| crystal | symmetry | system | theory | result |
|---|---|---|---|---|
| Cu8Rh | I4/mmm, tetragonal | - | PBEsol | electronic DOS in a window of about ±0.4 eV centered on the Fermi energy 0.485 states/eV per atom |
| Hf4TaSe10 | P-3m1 | neutral Hf-on-Se antisite (site 3 of 5), 45-atom cell | HSE12s | electronic DOS in a window of about ±0.4 eV centered on the Fermi energy 0.337 states/eV per atom |
| Pd2Si | P31m, trigonal | palladium-site aluminum (4-fold site), 1 in 18 | HSE06 | electronic DOS in a window of about ±0.4 eV centered on the Fermi energy 0.158 states/eV per atom |
| Rh2V5Ta | P-4m2, tetragonal | tantalum-site molybdenum, 1 in 4 | PBEsol | electronic DOS in a window of about ±0.4 eV centered on the Fermi energy 1.011 states/eV per atom |
| Sr3Au2In7 | C2/m | - | WC | electronic DOS in a window of about ±0.4 eV centered on the Fermi energy 0.413 states/eV per atom |
| Fe5RhPt2 | I4/mmm | Ni substituting for Rh, 1 in 4 | r2SCAN | electronic DOS in a window of about ±0.4 eV centered on the Fermi energy 0.704 states/eV per atom; spin polarisation in the vicinity of the Fermi level -61.40 %; total magnetic moment per cell 67.34 Bohr magnetons; largest local magnetic moment (spin contribution) 3.225 Bohr magnetons |
| Mo5Nb | C2/m, monoclinic | - | HSE06 | electronic DOS in a window of about ±0.4 eV centered on the Fermi energy 0.450 states/eV per atom |
| Pd3Pt12V | P4/mmm, tetragonal | platinum-site gold (site 3 of 5), 8.33% Au | LDA | electronic DOS in a window of about ±0.4 eV centered on the Fermi energy 1.333 states/eV per atom |